Simulation summary

tetragonal LaCuOS(001) with a cubic CsPbCl3(100) overlayer; r2SCAN+rVV10; work of interfacial separation: 0.90 J/m2; shortest film–substrate distance: 2.32 Å; interface dipole: -0.04 eV